DFT results

LaIBr2 in Cmcm, no. 63 | r2SCAN+rVV10 shifted to the HSE06 gap | lowest photon energy with direct absorption coefficient α_dir ≥ 1 μm⁻¹ 3.59 eV | calculated absorption onset relative to the band gap 0.45 eV | lowest photon energy with direct absorption coefficient α_dir ≥ 10 μm⁻¹ 3.92 eV | α_dir(589 nm) 0.00 per μm | ideal solar cell efficiency for a 0.5 μm thick absorber with direct absorption only 1.0 %